First-principles data

LDA run on YSc₂GaN₄ (yttrium scandium gallium nitride) (I4/mmm, #139) finished: bulk elastic modulus = 207 GPa
MACE-MPA-0 (machine-learned potential) run on LaSc₂N₃ (lanthanum scandium nitride) (P3̄m1, #164), on the lattice of YSc2N3 finished: bulk elastic modulus = 213 GPa